{"compound": "Cu4CoSn2S7", "space_group": "C2, No. 5", "method": "PET-OMat-S+D3(BJ) (machine-learned potential)", "remark": "not the ground state", "formation energy [eV atom⁻¹]": -0.40}
{"compound": "Sc6SiSe5", "system": "(010) film, about 12 Å thick ({110} on the underlying cubic axes)", "method": "DFT (LDA)", "work function φ [eV]": 3.33}